Calculated properties

crystal; space group; system; functional; remark; result
cubic In2O3; -; nearest-neighbor N_O–H_i pair, total magnetic moment 1 μB for q = +1 and 0 μB for q = 0, metastable configuration at q = +1; DD-r2SCAN + one-dimensional multiphonon theory with HSE06 coupling; "one charge is never the lowest (negative U); the host also self-traps holes; such values missed their lab check badly, and real capture can be far faster"; direct multiphonon capture cross-section at 300 K (hole capture at charge 0) 5.3e-16 cm²
silicon (100) (clean p(2×2) buckled-dimer starting surface, added fluorine coverage 13.5 nm⁻²); -; one impact of a neutral 35 eV Ar atom, normal incidence (θ = 0°), target point 0.1 Å from the highest Si atom, passing 1.30 Å from F 0.8 Å above the top and 1.50 Å from F 0.6 Å above the top, slab held at 0 K, depth below the uppermost host atom (negative values above it); r2SCAN molecular dynamics; one trajectory, not a mean; "kinetic energy of the projectile (at 53 fs) 1.78 eV; kinetic energy of the projectile (at 73.4 fs) 2.08 eV; kinetic energy of the projectile (at 92.7 fs) 2.23 eV; kinetic energy of the projectile (at 111.5 fs) 2.26 eV"
the reaction Si3H8* → SiH3SiH2* + SiH3* on Si-terminated CoSi2(111) precovered with 1.8 PF3 per nm²; -; 1.12 nm² cell; rev-vdW-DF2; -; "Si-Si distance in the transition state (breaking bond) 2.62 Å; magnitude of the transition state's imaginary frequency (rigid slab) 156 cm-1; net Bader charge on the adsorbate in the transition state 0.12 e; zero-point correction to the forward barrier -0.01 eV"
HfO4Zr; #7; Ag_Hf center, spin magnetic moments of 1 and 0 μB in charge states -2 and -3, respectively; HISS; such values missed their lab check; "vertical emission energy if radiative (electron capture at charge -2) 1.92 eV; vertical photoionization energy (electron release from charge -3) 4.33 eV"
2H-AlN; -; nearest-neighbor Si_Al–N_i pair, charge +1, Cs symmetry, local vibrational mode: the highest of 2, mainly a stretch of N-N; r²SCAN; -; "share of the mode's kinetic energy (on the defect's N) 0.60; share of the mode's kinetic energy (on an N 1.36 Å from the defect's N) 0.36; share of the mode's kinetic energy (on the defect's Si) 0.02; angle of the motion from the c axis (for the defect's N) 55 degrees"
amorphous In-Ga-Zn oxide (In:Ga:Zn = 4:1:1); -; "Zn atom (neighbours O at 1.89, 2.00, 2.02 and 2.06 Å; nearest metal In at 2.98 Å; 3.1 Å from the defect) at an O vacancy (charge +2; the missing O was bonded to 2 In and 1 Ga; nearest metals In at 2.0 Å, Ga at 2.1 Å, In at 2.7 Å, Zn at 3.1 Å and Ga at 3.1 Å)"; LAK ΔSCF on r2SCAN geometries; "not checked against measurements; a learned potential made the glass; without the cell's charged background, about 0.2 eV higher per unit of positive charge"; core-level Zn 2p binding-energy shift (relative to its element's mean in the defect-free film) 0.23 eV
first intermediate in the aqueous cleavage of the Si-O bond of Si(OH)3-OCH3 (a cluster model of deposited SiO2) by H3PO4; -; "3 further explicit waters, etchant at 1 mol/L, associative path; at this point: adduct"; B3LYP-D4/C-PCM; -; Si-O distance (bond to the leaving group) 1.720 Å
reaction H2O* + O* → 2 OH* on Al/Cu-terminated θ-CuAl2(101); -; -; RPBE//rev-vdW-DF2; not checked against measurements; reaction energy (each species adsorbed separately) -0.45 eV
B-Nb2O5; -; Co_Nb center; DD-RSH-CAM; "less sure for a partly filled d or f shell; an unsure finite-size correction; the carriers may be the host's own; a charge may not be stable; this method missed its lab check"; "transition level above valence band (+6/+5) 0.54 eV; transition level below conduction band (+6/+5) 4.27 eV"
H_i close to the Ge(111)–GeO2 boundary; -; 6.2 Å into Ge, measured from interface 1, 2 Ge bonds (q = +1), 1 Ge bonds (q = -1); HSE; one site in one model; "net spin moment (charge state 0) 1 μB; length of the H atom's shortest bond, to Ge (charge state 0) 1.682 Å; intrinsic atomic orbital (IAO) charge of the H atom (charge state 0) -0.07 e; largest Hirshfeld spin of one atom, on Ge (charge state 0) 0.22 μB"
gaseous CH2SH; -; name: sulfanylmethyl radical; G0W0@ωB97X-D3(BJ)//ωB97X-D3(BJ); not checked against measurements; "binding energy of occupied level 7 (counted from the highest, with levels of like energy grouped) 16.2 eV; binding energy of occupied level 8 (counted from the highest, with levels of like energy grouped) 20.1 eV; binding energy of occupied level 9 (counted from the highest, with levels of like energy grouped) 20.9 eV; binding energy of occupied level 10 (counted from the highest, with levels of like energy grouped) 24.8 eV"
OH-terminated amorphous SiO2 (4.1 OH nm⁻²); -; "Cl atom (in Cl2Mo; bonded to Mo; Cl-Mo 2.24 Å) of the adsorbed product of the step O-H* + (O)2MoCl3* → (O)3MoCl2* + HCl (earlier: MoCl5 binds at O-H and loses Cl as HCl, then the grafted group loses Cl as HCl to another O-H), adsorbed at a surface density of 0.69 × 10¹⁴ per cm²"; r2SCAN+rVV10; "one small patch, and a learned potential made the glass; the surface is metastable, as it has a lower form; the product may have lower forms"; height above the adsorbate-free surface's top heavy atom 2.0 Å
N2OSi2; -; N PKA, single 17.2 eV recoil event, 200-atom sinoite supercell with a > b > c at 0 K, struck atom 3-fold coordinated by Si, momentum along [-0.17 1 -0.64], at 54° to the direction of a bonded atom, initial line of flight passing 1.4 Å from the Si atom 1.0 Å ahead; r2SCAN molecular dynamics; an atom ends near the limit at which its site counts as vacant; "number of vacant N sites left 1; number of vacant O sites left 0.00; number of vacant Si sites left 0.00"
nitrided 4H-SiC/SiO2 stack with (0001) and (000-1) interfaces; -; "O atom (bonded to 2 Si at 1.58 to 1.69 Å with an angle of 145°; 2.3 Å from the defect's centre; 0.9 Å into the amorphous SiO2 from the interface at the C face (000-1) of 4H-SiC) at interstitial H (charge -1; 0.2 Å into the amorphous SiO2 from the interface at the C face (000-1) of 4H-SiC) in a stack"; HSE06 ΔSCF; "atoms' shifts narrowly missed their lab check; one small model of the interface; atoms move off their sites"; core-level O 1s binding-energy shift (relative to the mean line inside the amorphous SiO2 without the defect) -1.86 eV
Y on W's site in amorphous W36Si14N50; -; mean over sites; r²SCAN; "not checked against measurements; a learned potential made the glass"; substitution energy (against bulk Y and bulk W) -2.17 eV
non-crystalline Zn2SiO4; -; reaction Zn-O + H2 → Zn-H + H-O of one molecule with one Zn-O bond, site: one bond selected for low TS energy, length: 3.4 Å, attacked Zn neighbours: 3 O, leaving O neighbours: 1 Si + 1 Zn, angles to the bond at O: 107°, 120°; r2SCAN on r2SCAN+rVV10 geometries; "the same calculation in r2SCAN+rVV10 missed its lab check on reaction energies; a learned potential made the glass; other bonds change too; the search is unsure in glasses with a metal; reducing the cations instead may be far more favourable; the attacked bond doesn't fully break; counted from a lower form of the glass"; reaction energy (from the free gas and the empty glass, negative if favourable) -0.09 eV
reaction Si3H8* → SiH3SiH2* + SiH3* on Si-terminated MnP-type RhSi(011) (axes b < a < c) precovered with 4.4 PF3 per nm²; -; A = 1.58 nm²; harmonic transition-state theory on rev-vdW-DF2; "this method missed its lab check on clean surfaces' barriers; only an estimate, as no saddle converged"; log10 of the reaction probability per collision from the gas (300 °C, if the layer doesn't block it) -7.8
reaction Ni(CH2CHCH2)2* → Ni(CH2CHCH2)(CH2CHCH)* + H* on Ni-terminated δ-Ni2Si(100) (axes b < a < c) precovered with 7.6 H per nm²; -; A = 1.05 nm²; r2SCAN+rVV10//rev-vdW-DF2; "the same calculation in rev-vdW-DF2 missed its lab check on clean surfaces' barriers; the layer rearranges into a higher form than its reference, and a lower one may exist"; "activation barrier from the adsorbed reactant 0.78 eV; energy of the transition state relative to the gas-phase reactant -1.82 eV"
monoclinic O2Zr; -; nearest-neighbor Ge_Zr–Ge_Zr pair, charge +1, spin 1/2, about Ci symmetry, nucleus: Zr with 7 O at 2.01 to 2.31 Å, 2.26 Å from the atom with the most spin, mean of 2 alike; r2SCAN on HSE06 geometries; "the isotropic part lacks core polarization; in a test radical the isotropic part was over 25% off the all-electron value"; axial ⁹¹Zr hyperfine coupling b (A∥ = a + 2b) -0.98 MHz
regular Si-Si bond with added 2 F near the interface of SiO2 on relaxed Si0.25Ge0.75(001); -; at a depth of 0.7 Å in the Si0.25Ge0.75 from interface 2; r²SCAN; "one site in one model; not checked against measurements"; "binding energy (positive if bound) relative to 2 free F atoms (charge 0 before and after) 9.71 eV; binding energy (positive if bound) relative to 2 free F atoms (Fermi level at the VBM of Si0.25Ge0.75) 9.71 eV; binding energy (positive if bound) relative to 2 free F atoms (Fermi level at mid-gap of Si0.25Ge0.75) 9.71 eV; binding energy (positive if bound) relative to 2 free F atoms (Fermi level at the CBM of Si0.25Ge0.75) 9.71 eV"
beta-N4Si3; -; nearest-neighbor O_N–H_i pair, N site in a shell of 3 Si, mean radius 1.73 Å, charge states -1 and -2 with net moments of 1 μB and 0 μB respectively, the -2 state being metastable; DD-r2SCAN; "one charge is never the lowest (negative U); a lower electronic state was found; the pair isn't bound at some charges; such values missed their lab check"; "vertical photoionization energy (electron release from charge -2) 3.03 eV; vertical emission energy if radiative (hole capture at charge -2) 3.92 eV"
β-PbF2(111) surface; -; reaction PbH2* → Pb vacancy + PbH2(g) at a top Pb atom (originally bonded to 7 F), cell area 1.35 nm²; ωB97M-V//r2SCAN+rVV10; "not checked against measurements; a state may be metastable; may include a rearrangement of the surface; the vacancy's form may be peculiar to r2SCAN+rVV10"; desorption energy of the etch product 1.62 eV
clean monoclinic HfO2(-111) slab; -; reacted NbCl5 (split into Cl4Nb (on Hf and O) and Cl (on Hf)), adsorbed at a surface density of 0.76 × 10¹⁴ per cm²; r2SCAN on r2SCAN+rVV10 geometries; other products may be lower; shift of the vacuum level by the adsorbate (relative to the adsorbate-free surface) 0.89 eV
amorphous In-Ga-Zn oxide (In:Ga:Zn = 2:3:1); -; "O atom (bonded to 2 In, 1 Ga and 1 Zn; 2.91 Å from the defect) at interstitial H (charge -1; as H on metal; nearest metals Ga at 1.9 Å, In at 1.9 Å, Ga at 3.0 Å, Ga at 3.2 Å and Ga at 3.3 Å)"; HSE06 on r2SCAN geometries; "such values missed their lab check; a learned potential made the glass; usually not the lowest form at this charge"; quadrupole coupling C_Q of ¹⁷O 6.11 MHz
amorphous phase of In-Ga-Zn-O with 3:1:1 cation stoichiometry; -; "O atom (neighbours In at 2.08 Å (which has 4 O), In at 2.26 Å (4 O), In at 2.26 Å (6 O); 2.29 Å from the defect) at an O vacancy (charge 0; the missing O was bonded to 4 In; nearest metals In at 1.8 Å, In at 1.9 Å, In at 2.3 Å, In at 2.8 Å and Zn at 3.8 Å), 1 eV broadening applied, energy calibrant: measured ZnO peak"; r2SCAN with a full core hole; "such values missed their lab check; a learned potential made the glass; the structure isn't a minimum in HSE06; includes a lasting rearrangement of the glass"; "onset of the O K-edge absorption (where the cross-section reaches 0.25 Mb) 529.81 eV; centroid of the O K-edge absorption (over 528 to 548 eV) 537.99 eV; peak energy of the O K-edge absorption (1st of 4 peaks) 530.5 eV; peak energy of the O K-edge absorption (2nd of 4 peaks) 532.6 eV; peak energy of the O K-edge absorption (3rd of 4 peaks) 534.5 eV; peak energy of the O K-edge absorption (4th of 4 peaks) 538.9 eV"
Zn diffusion along the Σ9 (221)[1-10] symmetric tilt grain boundary in fcc Rh; -; -; RPBE; the same calculation in r2SCAN missed its lab check; "activation energy including any defect formation (along [1-10]) 1.86 eV; activation energy including any defect formation (along [11-4]) 2.04 eV; activation energy in the easiest direction minus the bulk's -1.38 eV; activation energy in the easiest direction minus the bulk's, plus the segregation energy -1.49 eV"
a-GaZnO (Ga:Zn = 1:1); -; "O atom (bonded to 2 Ga and 2 Zn; to 2 Ga and 1 Zn without the defect; 2.50 Å from the defect) at an O vacancy with one H 2.2 Å away (charge -1; as H on metal; the missing O was bonded to 1 Ga and 3 Zn; the metals nearest to the vacant site are Ga at 1.5 Å, Zn at 1.7 Å, Zn at 1.8 Å, Zn at 2.0 Å and Ga at 3.3 Å)"; r²SCAN; "such values missed their lab check; a learned potential made the glass; metals trap two of the electrons"; "quadrupole coupling C_Q of ¹⁷O 4.94 MHz; field-gradient asymmetry η 0.88"
pristine (010) surface of β-Ga2O3; -; ordered monolayer of the alcohol C18H38O (R-OH → RO* + H*, R = octadecyl, H* on a surface anion), surface density 2.91 molecules per nm², 2 in each cell; optB88-vdW on rev-vdW-DF2 geometries; "not checked against measurements; the uncoated surface has a lower, rebuilt form"; reaction energy per molecule (from the uncoated surface and the gas, negative if favourable) -4.00 eV
amorphous SiO2 between Mo(110) electrodes with 1.8 more O per nm²; -; "O atom (bonded to 1 B at 1.39 Å, 1 Si at 1.64 Å and 1 Mo at 2.38 Å; bonded to the added B; 2.3 Å into the amorphous SiO2 from the electrode's outer plane) at interstitial B (1.7 Å into the amorphous SiO2 from the electrode's outer plane) in a stack"; LAK ΔSCF on r2SCAN geometries; "atoms' shifts narrowly missed their lab check; one small model of the interface; the stack has a lower, rebuilt form; includes a wider rearrangement of the stack"; core-level O 1s binding-energy shift (relative to the same atom without the defect) 2.03 eV
elementary step C2H5* + * → CH3* + CH2* on Al-terminated NiAl(100); -; -; r2SCAN+rVV10//rev-vdW-DF2; not checked against measurements; reaction energy (each species adsorbed separately) -0.64 eV
tetragonal rutile O2Sn; -; Mo_Sn center, charge 0, spin 1, about C2h symmetry, nucleus: Sn with 6 O at 2.06 to 2.09 Å, 3.72 Å from the atom with the most spin, mean of 4 alike; r2SCAN on HSE06 geometries; the isotropic part lacks core polarization; "isotropic ¹¹⁹Sn hyperfine coupling a -154 MHz; axial ¹¹⁹Sn hyperfine coupling b (A∥ = a + 2b) -3.61 MHz"
glassy SiO_x at x = 1.5 (Si44O66 structural model); -; one NH3 molecule; r2SCAN on r2SCAN+rVV10 geometries; "not checked against measurements; the glass is a bond-switching model; for the intact gas, which may also react with the glass; in some cells a lower path may be missing, or the gas only turns or shifts at the saddle, or one of the path's saddles is unconfirmed, so the barrier may be too low"; "barrier to permeation (highest point of the easiest path through the glass, relative to the free gas, median over 5 cells) 0.92 eV; barrier to diffusion (highest point of the easiest path through the glass, relative to the lowest site, median over 5 cells) 1.38 eV"